DFT results

According to r2SCAN, HfNbSn in I4mm has a net magnetic moment μ of 0.00 Bohr magnetons per atom. According to r²SCAN+rVV10, monoclinic Sr2GaSbAs in P21/m, monoclinic has an average volume per atom of 30.9 Å³ per atom.